Calculated properties

Formula, Case, Method, Remark, Standard Gibbs free energy change at 25 °C [kJ/mol]
"aqueous conversion of [Cr(H2O)6]²⁺ (octahedral, quintet) to [Cr(H2O)4]²⁺ (square planar, quintet)", balanced by liquid water, ωB97M-V/SMD//B3LYP-D4 with no outer waters, not checked against measurements, 20.8
"aqueous conversion of [Hf(C6H5O2)(OH)(H2O)5]²⁺ (dodecahedral, singlet, ligand bound by 1 phenolic O and 1 phenolic OH, protonated at coordinated phenolic O) to [Hf(C6H4O2)(H2O)5]²⁺ (capped trigonal prismatic, singlet, ligand bound by 2 phenolic O)", "balanced by liquid water; ligand, in any protonation state: catecholate", LC-ωPBE-D3(BJ)/SMD//B3LYP-D4 with no outer waters, not checked against measurements, -13.2
"aqueous conversion of [Fe(C2H3N3)(H2O)5]³⁺ (octahedral, sextet, ligand bound by 1 ring N, protonated at ring N) to [Fe(C2H4N3)(OH)(H2O)4]³⁺ (octahedral, sextet, ligand bound by 1 ring N, protonated at ring N ×2)", "balanced by liquid water; ligand, in any protonation state: 1,2,4-triazole", ωB97M-V/SMD//B3LYP-D4 with 12 explicit outer waters and a learned potential's vibrations, not checked against measurements; unsure by about 10 kJ/mol, 24.0
"aqueous conversion of [Ge(C2H3O2)(OH)3(H2O)] (trigonal bipyramidal, singlet, ligand bound by 1 carboxyl O) to [Ge(C2H4O2)(OH)4] (trigonal bipyramidal, singlet, ligand bound by 1 carboxyl O, protonated at carboxyl O)", "balanced by liquid water; ligand, in any protonation state: acetate", PBE0-D3(BJ)/SMD//B3LYP-D4 with no outer waters, not checked against measurements, 0.5
"aqueous conversion of [Zr(NH2O)(OH)3(H2O)2] (distorted pentagonal bipyramidal, singlet, ligand bound by 1 O on N and 1 amine N) to [Zr(NH2OH)(OH)4(H2O)] (octahedral, singlet, ligand bound by 1 O on N, protonated at amine N)", "balanced by liquid water; ligand, in any protonation state: hydroxylamine", r²SCAN-D4/SMD//B3LYP-D4 with no outer waters, not checked against measurements, -4.6
"aqueous conversion of [Ti(OH)3(H2O)3]⁺ (distorted octahedral, singlet) to [Ti(OH)3(H2O)2]⁺ (trigonal bipyramidal, singlet)", balanced by liquid water, r²SCAN-D4/SMD//B3LYP-D4 with no outer waters, not checked against measurements, 18.0
"aqueous conversion of [CdF3(H2O)2]⁻ (distorted trigonal bipyramidal, singlet) to [CdF3(H2O)]⁻ (tetrahedral, singlet)", balanced by liquid water, PBE0-D3(BJ)/SMD//B3LYP-D4 with no outer waters, not checked against measurements, -3.4
"aqueous conversion of [MoO2(C2H3O2)(C2H4O2)(OH)(H2O)] (distorted octahedral, singlet, ligand bound by 2 carboxyl O, protonated at carboxyl O) to [MoO2(C2H3O2)2] (octahedral, singlet, ligand bound by 4 carboxyl O)", "balanced by liquid water; ligand, in any protonation state: acetate", LC-ωPBE-D3(BJ)/SMD//B3LYP-D4 with no outer waters, not checked against measurements, 3.3
"aqueous conversion of [In(N2H5)(OH)(H2O)4]³⁺ (octahedral, singlet, ligand bound by 1 amine N, protonated at amine N) to [In(N2H4)(H2O)5]³⁺ (octahedral, singlet, ligand bound by 1 amine N)", "balanced by liquid water; ligand, in any protonation state: hydrazine", ωB97M-V/SMD//B3LYP-D4 with no outer waters, not checked against measurements, -10.4
"the aqueous conversion of [CoF3(H2O)2]⁻ (trigonal bipyramidal, quartet) to [CoF3(H2O)]⁻ (tetrahedral, quartet)", balanced by liquid water, LC-ωPBE-D3(BJ)/SMD//B3LYP-D4 with no outer waters, not checked against measurements, -14.8
"aqueous conversion of [Ru(C6H15NO3)(H2O)3]³⁺ (octahedral, doublet, ligand bound by 2 alcohol OH and 1 amine N, protonated at alcohol O and coordinated alcohol O ×2) to [Ru(C6H15NO3)(H2O)4]³⁺ (octahedral, doublet, ligand bound by 1 alcohol OH and 1 amine N, protonated at alcohol O ×2 and coordinated alcohol O)", "balanced by liquid water; ligand, in any protonation state: triethanolamine", r²SCAN-D4/SMD//B3LYP-D4 with no outer waters, not checked against measurements, 21.8
"aqueous conversion of [Al(C6H4O2)(H2O)4]⁺ (octahedral, singlet, ligand bound by 2 phenolic O) to [Al(C6H5O2)(OH)(H2O)4]⁺ (octahedral, singlet, ligand bound by 1 phenolic O, protonated at phenolic O)", "balanced by liquid water; ligand, in any protonation state: catecholate", ωB97M-V/SMD//B3LYP-D4 with no outer waters, not checked against measurements, 32.5
"aqueous conversion of [Sc(C3H2O4)(H2O)4]⁺ (octahedral, singlet, ligand bound by 2 carboxyl O) to [Sc(C3H2O4)(H2O)5]⁺ (capped trigonal prismatic, singlet, ligand bound by 2 carboxyl O)", "balanced by liquid water; ligand, in any protonation state: malonate", ωB97M-V/SMD//B3LYP-D4 with no outer waters, not checked against measurements, 6.6
"aqueous conversion of [Mg(C2O4)(H2O)4] (octahedral, singlet, ligand bound by 2 carboxyl O) to [Mg(C2O4)(H2O)3] (trigonal bipyramidal, singlet, ligand bound by 2 carboxyl O)", "balanced by liquid water; ligand, in any protonation state: oxalate", r²SCAN-D4/SMD//B3LYP-D4 with no outer waters, not checked against measurements, 14.9
"the aqueous conversion of [Ca(C2H4NO2)(H2O)5]⁺ (pentagonal bipyramidal, singlet, ligand bound by 2 carboxyl O) to [Ca(C2H4NO2)(H2O)7]⁺ (square antiprismatic, singlet, ligand bound by 1 carboxyl O)", "balanced by liquid water; ligand, in any protonation state: glycinate", ωB97M-V/SMD//B3LYP-D4 with 12 explicit outer waters and a learned potential's vibrations, not checked against measurements; unsure by about 10 kJ/mol, 7.0
"aqueous conversion of [Ti(C2O4)(OH)3(H2O)]⁻ (distorted octahedral, singlet, ligand bound by 2 carboxyl O) to [Ti(C2O4)(OH)3]⁻ (trigonal bipyramidal, singlet, ligand bound by 2 carboxyl O)", "balanced by liquid water; ligand, in any protonation state: oxalate", ωB97M-V/SMD//B3LYP-D4 with no outer waters, not checked against measurements, 4.9
"the aqueous conversion of [Cu(C3H2O4)2(H2O)]²⁻ (square pyramidal, doublet, ligand bound by 4 carboxyl O) to [Cu(C3H2O4)2]²⁻ (square planar, doublet, ligand bound by 4 carboxyl O)", "balanced by liquid water; ligand, in any protonation state: malonate", PBE0-D3(BJ)/SMD//B3LYP-D4 with no outer waters, not checked against measurements, -3.5
"[ZrBr(OH)3(H2O)2](aq) (distorted Oh, singlet) → [ZrBr(OH)3(H2O)](aq) (TBP, singlet)", balanced by liquid water, PBE0-D3(BJ)/SMD//B3LYP-D4 with no outer waters, not checked against measurements, 21.1
"aqueous conversion of [Ni(NH2O)(H2O)5]⁺ (octahedral, triplet, ligand bound by 1 amine N) to [Ni(NH2OH)(OH)(H2O)4]⁺ (octahedral, triplet, ligand bound by 1 O on N, protonated at amine N)", "balanced by liquid water; ligand, in any protonation state: hydroxylamine", ωB97M-V/SMD//B3LYP-D4 with 12 explicit outer waters and a learned potential's vibrations, not checked against measurements; unsure by about 10 kJ/mol, 0.0
"aqueous conversion of [BiCl(OH)(H2O)4]⁺ (pentagonal pyramidal, singlet) to [BiCl(OH)(H2O)3]⁺ (square pyramidal, singlet)", balanced by liquid water, ωB97M-V/SMD//B3LYP-D4 with no outer waters, not checked against measurements, -8.0
"aqueous conversion of [Sc(OH)4(H2O)2]⁻ (distorted octahedral, singlet) to [Sc(OH)4]⁻ (tetrahedral, singlet)", balanced by liquid water, r²SCAN-D4/SMD//B3LYP-D4 with no outer waters, not checked against measurements, -10.6
"aqueous conversion of [Co(NH3)2(OH)(H2O)3]⁺ (octahedral, quartet) to [Co(NH3)2(OH)(H2O)]⁺ (tetrahedral, quartet)", balanced by liquid water, PBE0-D3(BJ)/SMD//B3LYP-D4 with no outer waters, not checked against measurements, -23.2
"aqueous conversion of [Co(HO2)(O2)(H2O)4] (octahedral, quintet, ligand bound by 2 O, protonated at O) to [Co(HO2)(O2)(H2O)3] (octahedral, singlet, ligand bound by 3 O, protonated at O)", "balanced by liquid water; ligand, in any protonation state: peroxide", ωB97M-V/SMD//B3LYP-D4 with no outer waters, "not checked against measurements; a ligand is largely a radical, so the oxidation state is only formal", 60.3
"aqueous conversion of [VO2(H2PO4)(H2O)3] (distorted octahedral, singlet, ligand bound by 1 phosphoryl O, protonated at phosphoryl O ×2) to [VO(H2PO4)(OH)2] (tetrahedral, singlet, ligand bound by 1 phosphoryl O, protonated at phosphoryl O ×2)", "balanced by liquid water; ligand, in any protonation state: phosphate", LC-ωPBE-D3(BJ)/SMD//B3LYP-D4 with no outer waters, not checked against measurements, -25.3
"[ReO3Cl(H2O)2](aq) (distorted Oh, singlet) → [ReO3Cl(H2O)](aq) (TBP, singlet)", balanced by liquid water, LC-ωPBE-D3(BJ)/SMD//B3LYP-D4 with no outer waters, not checked against measurements, 2.1
"the aqueous conversion of [Cd(C2H6O7P2)(H2O)4] (octahedral, singlet, ligand bound by 2 phosphoryl O, protonated at alcohol O and phosphoryl O ×2) to [Cd(C2H6O7P2)(H2O)5] (octahedral, singlet, ligand bound by 1 phosphoryl O, protonated at alcohol O and phosphoryl O ×2)", "balanced by liquid water; ligand, in any protonation state: 1-hydroxyethane-1,1-diphosphonate", ωB97M-V/SMD//B3LYP-D4 with no outer waters, not checked against measurements, 15.1
"the aqueous conversion of [Fe(C6H6O7)(H2O)4]⁺ (octahedral, sextet, ligand bound by 1 alcohol O and 1 carboxyl O, protonated at carboxyl O ×2) to [Fe(C6H7O7)(OH)(H2O)4]⁺ (octahedral, sextet, ligand bound by 1 carboxyl O, protonated at alcohol O and carboxyl O ×2)", "balanced by liquid water; ligand, in any protonation state: citrate", ωB97M-V/SMD//B3LYP-D4 with no outer waters, not checked against measurements, 20.3
"aqueous conversion of [Co(C4H5O6)(H2O)4]⁺ (octahedral, quartet, ligand bound by 1 alcohol OH and 1 carboxyl O, protonated at alcohol O, carboxyl O and coordinated alcohol O) to [Co(C4H5O6)(H2O)5]⁺ (octahedral, quartet, ligand bound by 1 carboxyl O, protonated at alcohol O ×2 and carboxyl O)", "balanced by liquid water; ligand, in any protonation state: L-tartrate", LC-ωPBE-D3(BJ)/SMD//B3LYP-D4 with no outer waters, not checked against measurements, 14.3
"the aqueous conversion of [Sn(C3H4N2)(H2O)3]²⁺ (distorted seesaw, singlet, ligand bound by 1 ring N, protonated at ring N) to [Sn(C3H4N2)(H2O)5]²⁺ (pentagonal pyramidal, singlet, ligand bound by 1 ring N, protonated at ring N)", "balanced by liquid water; ligand, in any protonation state: imidazole", PBE0-D3(BJ)/SMD//B3LYP-D4 with no outer waters, not checked against measurements, 17.6
"aqueous conversion of [Sn(C5H7O2)(OH)3(H2O)] (distorted octahedral, singlet, ligand bound by 2 carbonyl O) to [Sn(C5H7O2)(OH)3] (trigonal bipyramidal, singlet, ligand bound by 2 carbonyl O)", "balanced by liquid water; ligand, in any protonation state: acetylacetonate", PBE0-D3(BJ)/SMD//B3LYP-D4 with no outer waters, not checked against measurements, 10.8
"aqueous conversion of [La(C2H4O7P2)(H2O)5]⁻ (distorted dodecahedral, singlet, ligand bound by 3 phosphoryl O, protonated at alcohol O) to [La(C2H5O7P2)(OH)(H2O)6]⁻ (capped square antiprismatic, singlet, ligand bound by 2 phosphoryl O, protonated at alcohol O and phosphoryl O)", "balanced by liquid water; ligand, in any protonation state: 1-hydroxyethane-1,1-diphosphonate", r²SCAN-D4/SMD//B3LYP-D4 with no outer waters, not checked against measurements, 18.5
"aqueous conversion of [Pb(SO4)(H2O)3] (distorted seesaw, singlet, ligand bound by 1 sulfuryl O) to [Pb(SO4)(H2O)4] (square pyramidal, singlet, ligand bound by 1 sulfuryl O)", "balanced by liquid water; ligand, in any protonation state: sulfate", ωB97M-V/SMD//B3LYP-D4 with no outer waters, not checked against measurements, 9.8